We ran PET-MAD-S 1.6 (machine-learned potential) on Au3Na3H4F2 (Cm) and found that its bulk modulus K is 29 GPa.

When GaIn2AsSb2 (I-4m2) is calculated with PET-MAD-S 1.6 (machine-learned potential), the bulk modulus K is 48 GPa.

When Mg3BeTeS3 (R3m) is calculated with DFT-PBEsol, the bulk modulus K is 58 GPa.

When NbTaAu2Ag4S8 (P-4m2) is calculated with PET-MAD-S 1.6 (machine-learned potential), the bulk modulus K is 25 GPa.

We ran DFT-PBEsol on AlGa2Sr2 (Immm) and found that its bulk modulus K is 38 GPa.

When RhLiRb2Br6 (P-3m1) is calculated with DFT-PBEsol, the bulk modulus K is 12 GPa.

When MoW4Ta2 (R-3m) is calculated with DFT-HSE06, the bulk modulus K is 288 GPa.

When Ag2PdSc3 (P4/mmm) is calculated with PET-OMat-S (machine-learned potential), the bulk modulus K is 86 GPa.

We ran DFT-PBEsol on AgY2Cd (Fm-3m) and found that its bulk modulus K is 69 GPa.

We ran PET-OMat-S (machine-learned potential) on Ta4ZrHf3N4 (I4mm) and found that its bulk modulus K is 212 GPa.

We ran DFT-PBEsol on Ba4SbTe2Cl (I4/mmm) and found that its bulk modulus K is 29 GPa.

When PtRh2Sc (P4/mmm) is calculated with BEEF-vdW, the bulk modulus K is 181 GPa.

We ran DFT-PBEsol on Hg2Mg2SeTe3 (P-4m2) and found that its bulk modulus K is 41 GPa.

We ran DFT-PBEsol on PbY3C (Pm-3m) and found that its bulk modulus K is 85 GPa.

When AlAg2Ca3 (Cmmm) is calculated with DFT-PBEsol, the bulk modulus K is 42 GPa.

When PdCaTe (P-6m2) is calculated with PET-MAD-S 1.6 (machine-learned potential), the bulk modulus K is 66 GPa.